Calculated properties

Task: estimate the DFT-PBEsol result for N at the coincidence-site interface joining Mo(001) to TiN(001) (Γ = 1/0.79 atoms/nm², 8:9 interface supercell, twisted by 45°, TiN lattice strained -0.7% and -0.7%) (remark: not checked against measurements; an idealized interface, with no sites tried inside the TiN; this functional has a lower form).
Answer: segregation energy at the most stable site, relative to an interstitial site in bulk Mo (negative = favorable segregation) -1.67 eV